Q: What does r²SCAN give for a (1 1 0) slab of PdHg (space group P2$_1$3) (11.0 Å thick film)?
A: The E$_{vac}$ − E$_F$ is 4.52 eV.

Q: What does r²SCAN give for a neutral Al vacancy ($\mathrm{V_{Al}}$) (next to 3 Al, 12 Co and 1 Ti) in TiWCo$_8$Al$_2$ (space group P3m1) (36-atom supercell, referenced to the pure elements)?
A: The energy of formation is 2.67 eV.